Simulation summary

BEEF-vdW run on CSb2Ti6 (No. 225) finished: DOS near EF (about ±0.2 eV) = 0.983 states/eV per atom
r2SCAN meta-GGA run on Hf3In2PdPt2Zn, (010)-oriented film, ~13 Å thick ({10-10} of the parent hexagonal lattice), outermost In replaced by Al finished: DOS near EF (about ±0.2 eV) = 0.580 states/eV per atom
DFT (PBEsol) run on Al5Co2Ni2Pt, (101)-oriented film, ~8 Å thick, indexed on the ordered crystal's axes finished: DOS near EF (about ±0.2 eV) = 0.622 states/eV per atom, spin polarization ratio near the Fermi energy = -16.19 %, maximum spin magnetic moment on a single atom = 1.061 Bohr magnetons
optB88-vdW run on InIr2Mg (No. 225) finished: DOS near EF (about ±0.2 eV) = 0.294 states/eV per atom, average Fermi velocity = 8.828 10⁵ m/s